RPA@PBEsol gives WPt2 in Immm (remark: doubtful: it includes the strain energy of another functional's geometry) an E_f of -0.37 eV atom⁻¹.
r²SCAN+D3(BJ) gives CdF₂ in P3m1 a softest optical mode frequency at q = 0 (negative if unstable) of 44.03 cm-1.
r2SCAN gives MgHgTeSe in Cm an average volume per atom of 30.9 Å3/atom.
HISS+SOC gives HfSnTe₄ in I-4 a theoretical Eg (direct) of 1.287 eV.
MACE-MPA-0 (machine-learned potential) gives TlGa₃Al₂P₆ in P3m1 an average volume per atom of 21.9 Å3/atom.
PBEsol on HSE06 bands + spin-orbit coupling predicts that ZnGa₂SnN₄ in I-4 has an isotropic average of the electron mobility at T = 300 K of 1749 cm2/V·s, a μe,ab (300 K) of 1759 cm2/V·s, a μn (∥ c, T = 300 K) of 1730 cm2/V·s, a directionally averaged hole mobility at 300 K of 70.55 cm2/V·s, an in-plane (ab) hole mobility at 300 K of 69.74 cm2/V·s and a hole mobility parallel to c at T = 300 K of 72.18 cm2/V·s.
r2SCAN gives Sc₂PtO₂ in I4/mmm (remark: doubtful) a DOS within ~0.2 eV of EF of 0.035 states/eV per atom.
HSE06 predicts that FeSi-type RuSi (under uniaxial strain of -0.5% in the [110] direction) (remark: without LO-TO splitting) has a maximum zone-center phonon frequency (no LO-TO splitting) of 462 cm-1.
MGGAC predicts that AgIrS2 in R-3m has a theoretical bandgap energy of 1.55 eV.
HSEsol predicts that Rb₂TlPO₄ in I-42m (remark: without LO-TO splitting) has a maximum zone-center phonon frequency (no LO-TO splitting) of 1007 cm-1.
HSE06 predicts that CoAl₃ in P4/mmm has a softest optical mode frequency at q = 0 (negative if unstable) of 80.57 cm-1.
PBEsol predicts that PtRh₂Zn in Cmmm (remark: without LO-TO splitting) has a maximum zone-center phonon frequency (no LO-TO splitting) of 247 cm-1.
SOGGA gives Zr₄CN₂ in I-4m2 (at the lattice parameters of Nb₄CN₂) a DOS within ~0.2 eV of EF of 0.585 states/eV per atom.
r2SCAN gives Ga₃In₂Bi₅ in I-4m2 a DOS within ~0.2 eV of EF of 0.076 states/eV per atom.
HSE03 predicts that V₂MoRe in F-43m has a theoretical bandgap energy of 0.00 eV.
PET-MAD-S 1.6 (machine-learned potential) predicts that RaMg₂S₂O in Immm has a bulk modulus B of 72 GPa.
r2SCAN predicts that NaTlCdS₂ in C2/m has a direction-averaged hole mass mh (harmonic mean) of 0.497 m0, a Voigt–Reuss–Hill shear modulus of 12.28 GPa, a Young's modulus (Voigt–Reuss–Hill average) of 32.01 GPa, a Poisson's ratio (Hill) of 0.304 and a polycrystalline longitudinal elastic wave velocity vl of 2.910 km/s.
vdW-DF-cx gives RbCuS in P63/mmc a conduction-band effective mass of 0.17 m0.
PBEsol predicts that Ba₂SnGeO₆ in P2₁ has an εs of 11.8.
r²SCAN+D3(BJ) predicts that TePI in P3m1 (on the lattice of TeAsI) has a theoretical Eg (direct) of 1.078 eV.
SevenNet-0 (machine-learned potential) gives YSc₂InN₄ in Pmm2 (remark: without LO-TO splitting) a maximum zone-center phonon frequency (no LO-TO splitting) of 593 cm-1.
HSEsol gives Cd₄SnS₅ in I4/mmm a DOS within ~0.2 eV of EF of 0.070 states/eV per atom.
HISS predicts that ScPtAg in I4mm has a theoretical bandgap energy of 0.00 eV.
HSEsol predicts that MnCu₂SnTe₃Se in Cm (at the lattice parameters of MgCu₂SnTe₃Se) has a largest on-site spin moment of 4.524 μB.
r²SCAN+D3(BJ) gives BeCa₃O₄ in I-42m (remark: doubtful) a direction-averaged hole mass mh (harmonic mean) of 5.266 m0.
WC gives InAl₃P₄ in P3m1 an average volume per atom of 21.6 Å3/atom.
r²SCAN+SOC gives ZrNb₃C₂N₂ in P3m1 (at the lattice parameters of TaNb₃C₂N₂) a DOS within ~0.2 eV of EF of 0.557 states/eV per atom.
AM05 gives Y₄GaAs₅ in Imm2 a conduction-band effective mass of 0.35 m0.
GAM predicts that Ti₅W in P4/mmm has a DOS within ~0.2 eV of EF of 2.027 states/eV per atom.
PET-MAD-S 1.6 (machine-learned potential) gives Ba₂V₂O₇ in C2/m a highest phonon frequency at q = 0 for the cell used in the calculation of 891.8 cm-1.
HSE06 predicts that Cd2Hg3ZnS6 in Cm has a lattice constant a of 15.24 Å, a cell parameter along the b axis of 4.115 Å, a lattice parameter c of 9.817 Å, a volumetric mass density of 6.064 g/cc, a mean nearest-neighbour distance of 2.488 Å and a conventional unit cell angle β of 105.3 degrees.
r²SCAN+D3(BJ) gives Al2GaAs3 in R3 (remark: without LO-TO splitting) a maximum zone-center phonon frequency (no LO-TO splitting) of 368 cm-1.